Task: estimate the rev-vdW-DF2 + harmonic transition-state theory result for fluorine ingress at the θ-CuAl2(001) surface with Al termination (5.5 F/nm² (4/cell), weakest-bound adatom, surface → subsurface (≤ 2.15 Å deep), most stable site of each, rest on the surface) (remark: not checked against measurements; the saddle leads to a state with another adatom moved).
Answer: log₁₀[k(200 °C)/s⁻¹] -7.1, log₁₀[k(300 °C)/s⁻¹] -3.7 and log₁₀[k(400 °C)/s⁻¹] -1.3

Q: What does PBE0-D3(BJ)/SMD//B3LYP-D4 give for the cleavage of the Si–Br bond in the Si(SiH3)3–Br cluster model of halogen-etched silicon by OH⁻ in aqueous solution (1 M etchant, +3 explicit H2O, direct reaction, no adduct formed) (remark: this method missed its lab check; the change with temperature is unreliable; rough, as its top isn't a saddle)?
A: The log10 of the per-bond transition state theory rate in s⁻¹ at 80 °C in 1 M etchant is 6.3.

Q: What does r2SCAN give for the Nb_Mo defect in tetragonal molybdenum disilicide (I4/mmm, No. 139)?
A: The Bader charge on Nb is 0.75 e, the magnetic moment on the Nb atom is 0 μ_B, the Ω_rel is 3.4 Å3, the closest Nb-Si contact is 2.62 Å and the closest Nb-Mo contact is 3.22 Å.

Q: What does HSE06 give for an O vacancy with added 2 H near the interface of SiO2 on Si0.5Ge0.5(001) strained to Si (0.3 Å deep in Si0.5Ge0.5, measured from interface 1) (remark: one site in one model; shallow levels aren't counted)?
A: The lowest-energy charge state over the entire Si0.5Ge0.5 bandgap is 0.00 e.

Task: estimate the RPBE//rev-vdW-DF2 result for the reaction Ru(cymene)(chd)* → Ru(cyclo[C(CH(CH3)2)CHCHC(CH2)CHCH])(chd)* + H* on Ru(0001) precovered with 7.5 O per nm² (1.59 nm² cell, chd: 1,3-cyclohexadiene, cymene: p-cymene) (remark: it binds differently on the clean surface).
Answer: transition-state destabilization relative to the clean surface, both energies referenced to the gas (positive = less stable) 0.06 eV

Q: What does r2SCAN+rVV10 give for a polar o-phase (Pca21) ZrO2 (101) film with 8 layers of metal ions and vacuum on both sides (c is the polar axis, O adatoms bound as peroxide, 1 per 37 Å² on each surface) (remark: not checked against measurements)?
A: The E_rel of the parent crystal (reference: bulk monoclinic P21/c) is 34.8 meV per cation.

Q: What does PBEsol give for Cl atom adsorption on the (111) surface of cubic cobalt (Fm-3m, No. 225) (Cl adsorbed in a threefold fcc hollow at the close-packed B step (triangular microfacet), coordinated to 2 edge and 1 terrace Co, one adsorbate every 7.3 Å along the step, unreconstructed stepped (332) with 11.3 Å wide terraces)?
A: The z − z(unrelaxed step edge) is 1.72 Å, the Δx from the unrelaxed step edge (+x towards the lower terrace) is -0.51 Å and the closest Cl-Co contact is 2.25 Å.

Task: estimate the RPBE//rev-vdW-DF2 result for the dissociation of adsorbed CF2O into adsorbed CFO and F on Rh(100).
Answer: energy of the activated complex relative to the reactant in the gas phase 0.30 eV

Task: estimate the ωB97M-V/SMD//B3LYP-D4 with no outer waters result for the aqueous conversion of [V(NH2OH)(H2O)5]³⁺ (octahedral, triplet, ligand bound by 1 O on N, protonated at amine N) to [V(NH2OH)(H2O)6]³⁺ (capped trigonal prismatic, triplet, ligand bound by 1 O on N, protonated at amine N) (balanced by liquid water; ligand, in any protonation state: hydroxylamine) (remark: not checked against measurements).
Answer: standard-state Gibbs free energy change (25 °C) 36.4 kJ mol⁻¹

Q: What does r2SCAN give for an O atom (bonded to 2 Ga and 1 Zn; 3.99 Å from the defect) at interstitial H (charge -1; as H on metal; nearest metals Zn at 1.6 Å, Ga at 1.8 Å, Ga at 2.9 Å, Zn at 3.1 Å and Zn at 3.2 Å) in amorphous Ga-Zn oxide (Ga:Zn = 2:1) (remark: not checked against measurements; a learned potential made the glass; usually not the lowest form at this charge; without the cell's charged background, about 0.2 eV higher per unit of positive charge; with the core hole its sign may differ)?
A: The initial-state O 1s core-level binding energy shift relative to the O average in the defect-free film is -0.69 eV and the ΔEB(O 1s, initial state) with respect to the same site in the defect-free cell is -0.12 eV.

Task: estimate the r2SCAN on r2SCAN+rVV10 geometries result for a C atom (bonded to 2 H and 2 C) of intact adsorbed (3-aminopropyl)triethoxysilane on amorphous SiO2 with 4.1 F per nm² (coverage 0.69 per nm²) (remark: one small patch, and a learned potential made the glass; the surface is metastable, as it has a lower form).
Answer: ground-state QTAIM charge of C 0.06 e, q_Bader(C) with the core hole (hole charge included) -1.10 e and ΔN_Bader of the adsorbate (core-hole state minus ground state, overestimates charge transfer) 0.08

Q: What does r2SCAN ΔSCF on r2SCAN+rVV10 geometries give for a Cl atom (bonded to Al, and to Al of the surface; one of 2 alike) of intact adsorbed AlMeCl2 on bare (0001) surface of α-Al2O3 (surface coverage 0.73 nm⁻²) (remark: not checked against measurements)?
A: The core-level Cl 2p3/2 binding-energy shift (relative to Cl bonded to Al in gaseous AlMeCl2) is -0.96 eV, the initial-state part of the Cl 2p3/2 shift (relative to Cl bonded to Al in gaseous AlMeCl2) is 0.13 eV and the final-state (screening) part of the Cl 2p3/2 shift (relative to Cl bonded to Al in gaseous AlMeCl2) is -1.09 eV.